DFT results

LDA gives RbBSe3 in P21/c a formation energy of -0.54 eV per atom.
LDA predicts that hexagonal MoSi₂ (remark: doubtful: it includes the strain energy of another functional's geometry) has a formation energy of -0.49 eV per atom. In experiments on MoSi2 (phase not stated), the formation enthalpy is -31.4 kcal/mol, or -0.454 eV/atom (298 K, listed as formation energy).
MACE-MPA-0 (machine-learned potential) predicts that SrMgInAg in I4/mmm has a formation energy of -0.19 eV per atom.
SevenNet-0+D3(BJ) (machine-learned potential) predicts that AlInGa₄As₆ in Cm has a formation energy of -0.31 eV per atom.
PBE+D3(BJ) predicts that a two-dimensional (2D) nanosheet of BeSiCTe in R3m (1L) has a formation energy of 0.70 eV per atom.
MACE-MPA-0 (machine-learned potential) gives orthorhombic MgGeN₂ in Pna2₁ a formation energy of -0.65 eV per atom.
PBE+D3(BJ) gives a sheet of NbMoS4 in C2/m (1 layer) a formation energy of -0.99 eV per atom.
SevenNet-0+D3(BJ) (machine-learned potential) gives BiSbTe₃ in Cm a formation energy of -0.20 eV per atom.
MACE-MPA-0 (machine-learned potential) gives BaAg2S2 in P-3m1 a formation energy of -0.88 eV per atom.
SevenNet-l3i5 (machine-learned potential) gives beta-tridymite SiO₂ in P6₃/mmc a formation energy of -2.79 eV per atom. As measured, SiO2 (c II, P3121) has a formation enthalpy of -910.7 kJ/mol (298.15 K, crystalline form stable below 848 K).
MACE-MPA-0 (machine-learned potential) predicts that CrTaC2 in R-3m has a formation energy of -0.25 eV per atom.
PET-OMat-S (machine-learned potential) predicts that Ca₂Pb₃SnSb₂ in P4̄m2 has a formation energy of -0.36 eV per atom.